monoclinic Be2Zn3SSe4 in Cm, neutral missing beryllium atom (v_Be) (next to 2 S and 2 Se), 30 atoms/cell by PBEsol (remark: doubtful) → net spin moment of the cell 0.280 μB, largest spin moment on one atom 0.050 μB